formula & symmetry & experimental value & method & remark & formation energy [eV/atom] \\
\hline
Au$_{2}$Ca$_{3}$Sb$_{2}$Sr & P$\bar{4}$m2 & - & PET-OMAD-S (machine-learned potential) & - & -0.90 \\
LaCu2GeSi & I4mm & - & HSE06 & - & -0.63 \\
Zr3Te2S2Se2 & Cm & - & r²SCAN & doubtful: it includes the strain energy of another functional's geometry & -1.47 \\
TiSi3C4 & P3m1 & - & PET-OMAD-S (machine-learned potential) & - & -0.16 \\
AlCu$_{2}$Mg$_{2}$ & Immm & - & MACE-MPA-0 (machine-learned potential) & - & -0.16 \\
Co$_{2}$Ga$_{3}$Mn & P4/mmm & - & r²SCAN & - & -0.19 \\
Na$_{2}$TeO$_{4}$ (sodium tellurate) & I4/mmm & Na2TeO4 (phase not stated): formation enthalpy -313 kcal/mol (298 K) & HSE06 & doubtful: two programs disagree under PBEsol & -1.38 \\
Sc4Zr2Cr2ON & I4/mmm & - & HSE06 & doubtful & -0.98 \\
Ag$_{4}$InSb$_{4}$Sn$_{3}$ & Pm & - & AM05 & - & 0.03 \\
AlPbRe & I4mm & - & r²SCAN & - & 0.35 \\
As$_{2}$ILaO$_{4}$ & P4/mmm & - & PBEsol & - & -1.71 \\
InN$_{4}$Sc$_{2}$Y & I4/mmm & - & PBEsol & - & -1.40 \\
FeHf$_{2}$MnRu$_{4}$ & I4/mmm & - & PBEsol & - & -0.25 \\
CoGa$_{2}$Ni & P4/mmm & - & rSCAN & doubtful: it includes the strain energy of another functional's geometry & -0.32 \\
LaCd2 & P6/mmm & - & HSE06 & doubtful: it includes the strain energy of another functional's geometry & -0.40 \\
Al$_{5}$PtTi$_{2}$ & Cmmm & - & MS2 & doubtful: it includes the strain energy of another functional's geometry & -0.65 \\